compound  space group  method  formation energy per atom [eV per atom]
InGaP2  Cm  PBEsol  -0.3